We ran DFT-PBEsol on a neutral H interstitial in RbMnVBr6 (space group P312) (27-atom cell, from the pure elements) and found that its formation energy is 0.96 eV.